Simulation summary

[PBEsol] Pb2HfTiO6 [P4mm], -1% uniaxial strain along [001]: elastic strain energy = 0.562 meV/atom, stress along the uniaxial loading direction (positive for tension) = -1.177 GPa
[LDA] GaInO3 [R3c, no. 161], ε_biax = +1.6% in the (11-20) plane, all other strains zero: elastic strain energy = 6.890 meV/atom, mean biaxial stress (tension positive) = 6.101 GPa
[MACE-MPA-0 (machine-learned potential)] příbramite (CuSbSe2) [Pnma, no. 62], ε_biax = +3% in the (001) plane, all other strains zero: elastic strain energy = 12.73 meV/atom, mean biaxial stress (tension positive) = 2.539 GPa
[EAM (force field)] Co9Ta2W [R3m, no. 160], uniaxial strain ε = +0.75% along [0001]: elastic strain energy = 0.570 meV/atom, stress along the uniaxial loading direction (positive for tension) = 1.978 GPa
[MACE-MPA-0 (machine-learned potential)] RuIrO4 [P21/c], -1.5% biaxial strain in the (001) plane: elastic strain energy = 6.467 meV/atom, mean biaxial stress (tension positive) = -6.927 GPa
[PBEsol] PbZrO3 [Amm2], -1.5% biaxial strain in the (100) plane: elastic strain energy = 5.573 meV/atom, mean biaxial stress (tension positive) = -4.246 GPa
[PET-OMAD-S+D3(BJ) (machine-learned potential)] AsMg3P [Cmme, no. 67], uniaxial strain ε = +1.2% along [001]: elastic strain energy = 0.895 meV/atom, stress along the uniaxial loading direction (positive for tension) = 1.110 GPa
[LDA] In7GaAs8 [Pm], -1.5% biaxial strain in the (001) plane: elastic strain energy = 4.991 meV/atom, mean biaxial stress (tension positive) = -1.988 GPa